Task: estimate the transition-state theory on r²SCAN+rVV10 (no better than guessing on published processes) result for the initial uptake of MoCl5 after the inhibitor acetic acid (100 Pa; a layer with a one-molecule gap in each cell wherever it stays) on bare TiN(100) versus amorphous SiO2 with 4.1 OH per nm² (under 10 Pa of precursor) (remark: this method missed its lab check on sticking probabilities; first steps on ideal surfaces, not a film's selectivity; one patch of a glass that a learned potential made; the slab has a lower form; this approach missed its lab check on selectivity; uptake on TiN(100) is rough).
Answer: log10 of the uptake rate on TiN(100) over that on SiO2 (250 °C) 6.4